Simulation summary

[scalar-relativistic Hartree-Fock] an isolated pair of neutral He and Nb atoms, lowest electronic state found, relative to the separate atoms (remark: not checked against measurements): interaction energy (0.3 Å apart) = 747.3 eV, interaction energy (0.35 Å apart) = 537.2 eV, interaction energy (0.4 Å apart) = 391.5 eV, interaction energy (0.45 Å apart) = 288.2 eV, interaction energy (0.5 Å apart) = 214.7 eV, interaction energy (0.6 Å apart) = 124.2 eV
[scalar-relativistic LDA] an isolated pair of neutral F and Ti atoms, lowest electronic state found, relative to the separate atoms (remark: not checked against measurements): interaction energy (0.125 Å apart) = 9874.4 eV, interaction energy (0.15 Å apart) = 7210.1 eV, interaction energy (0.2 Å apart) = 4154.9 eV, interaction energy (0.25 Å apart) = 2582.4 eV, interaction energy (0.3 Å apart) = 1713.2 eV, interaction energy (0.35 Å apart) = 1201.6 eV
[scalar-relativistic PBE0] pair of neutral Mo and Xe atoms in vacuum, state: lowest found, energy reference: free atoms (remark: not checked against measurements): interaction energy (1.4 Å apart) = 60.02 eV, interaction energy (1.5 Å apart) = 40.76 eV, interaction energy (1.6 Å apart) = 27.85 eV, interaction energy (1.8 Å apart) = 13.16 eV, interaction energy (2 Å apart) = 6.396 eV, interaction energy (2.2 Å apart) = 3.377 eV
[scalar-relativistic CCSD(T)] an isolated pair of neutral Ba and Ir atoms, lowest electronic state found, relative to the separate atoms (remark: not checked against measurements): interaction energy (0.45 Å apart) = 6267.3 eV, interaction energy (0.5 Å apart) = 4527.2 eV, interaction energy (0.7 Å apart) = 1449.3 eV, interaction energy (1 Å apart) = 336.0 eV, interaction energy (1.1 Å apart) = 209.6 eV
[scalar-relativistic CCSD(T)] pair of neutral Co and Ta atoms in vacuum, state: lowest found, energy reference: free atoms (remark: not checked against measurements; lacks spin-orbit coupling, which matters here): interaction energy (1.6 Å apart) = 1.656 eV
[scalar-relativistic CCSD(T)] pair of neutral Se and Pt atoms in vacuum, state: lowest found, energy reference: free atoms (remark: not checked against measurements; lacks spin-orbit coupling, which matters here): interaction energy (1.8 Å apart) = -0.473 eV, interaction energy (2 Å apart) = -3.271 eV
[scalar-relativistic Hartree-Fock] pair of neutral Ga and Tl atoms in vacuum, state: lowest found, energy reference: free atoms (remark: not checked against measurements): interaction energy (0.8 Å apart) = 540.8 eV, interaction energy (0.9 Å apart) = 338.5 eV, interaction energy (1 Å apart) = 215.4 eV
[scalar-relativistic Hartree-Fock] pair of neutral C and Ag atoms in vacuum, state: lowest found, energy reference: free atoms (remark: not checked against measurements): interaction energy (1.6 Å apart) = 1.942 eV, interaction energy (1.8 Å apart) = -0.023 eV